At the PBE barriers and bonds in kinetic Monte Carlo level, Ag on Pd(100) (substrate temperature 400 K, deposition rate 100 ML/s) shows a log₁₀ of the island density N in cm⁻² of 12.73 and a proportion of seed left uncovered after 1 monolayers of 9.84 %.
According to PBE barriers and bonds in kinetic Monte Carlo, Au on Pd(100) at −2% strain, at 310 K and 0.2 ML/s has a log₁₀ of the island density N in cm⁻² of 12.74 and a proportion of seed left uncovered after 1 monolayers of 4.79 %.
At the PBE barriers and bonds in kinetic Monte Carlo level, Cu on Pd(100) at −2% strain, at 400 K and 2 ML/s shows a log₁₀ of the island density N in cm⁻² of 12.88 and a proportion of seed left uncovered after 1 monolayers of 0.796 %.
According to PBE barriers and bonds in kinetic Monte Carlo, the Ag epilayer grown at 0.001 monolayers/s on a (100)-oriented Ag substrate at 207 K has a log₁₀ of the island density N in cm⁻² of 12.76 and a proportion of seed left uncovered after 1 monolayers of 9.68 %.